[r2SCAN+U] AlGaLi2Ni2O6 in C2, #5: magnetization M = 0.0 Bohr magnetons per atom
[r2SCAN+rVV10] barium cerium selenide Ba3CeSe7 in Imm2, #44: mean atomic volume = 31 Å^3/atom
[r2SCAN with the gap of HSE06, with independent particles] MgCdZn2Te4 in I-4: maximum principal long-wavelength index of refraction = 2.59, Wemple–DiDomenico oscillator energy = 4.9 eV
[hybrid DFT (HSE06)] B2Er2Li2O10Te in P21/c, #14 (remark: 4f levels left out): calculated E_g = 5.2 eV